Computed values

1. Pt3CaB [P4mm, no. 99]: SevenNet-l3i5 (machine-learned potential) bulk modulus K 156 GPa
2. Ba2AuP [Fm-3m]: MACE-MPA-0 (machine-learned potential) bulk modulus K 30 GPa